DFT results

Within DFT-r2SCAN, NdMgPt (P-62m, No. 189) is found to have a Nd 5d projected DOS at the Fermi level (states/eV per Nd atom) of 1.33 and a Pt 5d projected DOS at the Fermi level (states/eV per Pt atom) of 0.19.

Within DFT-r2SCAN, Ca$_{2}$Fe$_{2}$Si$_{2}$C (C2/m, No. 12) is found to have a Ca 3d projected DOS at the Fermi level (states/eV per Ca atom) of 0.29, a Fe 3d projected DOS at the Fermi level (states/eV per Fe atom) of 1.10, a Si 3p projected DOS at the Fermi level (states/eV per Si atom) of 0.26 and a C 2p projected DOS at the Fermi level (states/eV per C atom) of 0.19.

MnPt$_{6}$Sb (P4/mmm, No. 123) was studied in DFT-r2SCAN, where its Mn 3d projected DOS at the Fermi level (states/eV per Mn atom) equals 0.093, its Pt 5d projected DOS at the Fermi level (states/eV per Pt atom) equals 0.56, its Sb 5s projected DOS at the Fermi level (states/eV per Sb atom) equals 0.008 and its Sb 5p projected DOS at the Fermi level (states/eV per Sb atom) equals 0.089.

Hf6MoAl (I4/mmm) was studied in DFT-r2SCAN, where its Hf 5d projected DOS at the Fermi level (states/eV per Hf atom) equals 0.72, its Mo 4d projected DOS at the Fermi level (states/eV per Mo atom) equals 0.44 and its Al 3p projected DOS at the Fermi level (states/eV per Al atom) equals 0.37.

CrRu2Ir (P4/mmm) was studied in DFT-r2SCAN, where its Cr 3d projected DOS at the Fermi level (states/eV per Cr atom) equals 1.11, its Ru 4d projected DOS at the Fermi level (states/eV per Ru atom) equals 1.17 and its Ir 5d projected DOS at the Fermi level (states/eV per Ir atom) equals 0.66.

Within DFT-r2SCAN, Sc3RuGa2 (P4/mmm) is found to have a Sc 3d projected DOS at the Fermi level (states/eV per Sc atom) of 0.55, a Ru 4d projected DOS at the Fermi level (states/eV per Ru atom) of 0.15, a Ga 4s projected DOS at the Fermi level (states/eV per Ga atom) of 0.026 and a Ga 4p projected DOS at the Fermi level (states/eV per Ga atom) of 0.20.

Y$_{2}$Ir$_{3}$PdGa$_{4}$ (P-4m2, No. 115) was studied in DFT-r2SCAN, where its Y 4d projected DOS at the Fermi level (states/eV per Y atom) equals 0.59, its Ir 5d projected DOS at the Fermi level (states/eV per Ir atom) equals 0.44, its Pd 4d projected DOS at the Fermi level (states/eV per Pd atom) equals 0.13, its Ga 4s projected DOS at the Fermi level (states/eV per Ga atom) equals 0.053 and its Ga 4p projected DOS at the Fermi level (states/eV per Ga atom) equals 0.36.

Hf$_{4}$VN$_{4}$ (I4/m, No. 87) was studied in DFT-r2SCAN, where its Hf 5d projected DOS at the Fermi level (states/eV per Hf atom) equals 0.35, its V 3d projected DOS at the Fermi level (states/eV per V atom) equals 0.83 and its N 2p projected DOS at the Fermi level (states/eV per N atom) equals 0.070.